{"compound": "cubic WN₂", "space_group": "Fd3̄m", "method": "PBEsol", "lowest zone-center optical phonon frequency (negative if imaginary) [1/cm]": 79.08}
{"compound": "Ge6SiC", "space_group": "P3m1", "system": "+1.5% biaxial strain in the (0001) plane, other dimensions held", "method": "PET-OMAD-S (machine-learned potential)", "lowest zone-center optical phonon frequency (negative if imaginary) [1/cm]": 48.97}